DFT results

Cs2BaCd2Te4 (P-1), I substituting for Te (3-fold site), 1 in 12 | DFT-HSE06 (remark: doubtful: it includes the strain energy of another functional's geometry) | substitution energy: 0.98 eV
In₂Al₂AsSb₃ (Cm, #8), Te_As defect (next to 3 Al and 1 In), on 1 of 6 sublattice sites | DFT-r2SCAN (remark: doubtful) | substitution energy: 0.37 eV
wurtz-kesterite Cu₂ZnSiS₄, Ag_Cu defect (site 2 of 2), on 1 of 8 sublattice sites | DFT-HSE06 | substitution energy: 0.55 eV
HgZn3S4 (Pm), Se substituting for S (site 3 of 4), 1 in 16 | MACE-MPA-0 (machine-learned potential) | substitution energy: 0.09 eV